## amorphous indium gallium zinc oxide with an atomic ratio of In:Ga:Zn = 2:3:1, H atom (neighbours Ga at 1.62 Å (which has 3 O), In at 2.08 Å (5 O); nearest O at 2.61 and 2.65 Å) at an O vacancy with one H 3.4 Å away (charge -1; as H on metal; the missing O was bonded to 2 In, 1 Ga and 1 Zn; the metals nearest to the vacant site are In at 1.5 Å, In at 1.8 Å, In at 2.6 Å, In at 2.8 Å and Ga at 3.4 Å)
LAK on r²SCAN geometries results
remark: such values missed their lab check, which had only other elements; a learned potential made the glass; metals trap two of the electrons, and in HSE06 such forms are almost never as stable as charge +1
C_Q (e²qQ/h) of ²H: 0.081 MHz
EFG tensor asymmetry: 0.10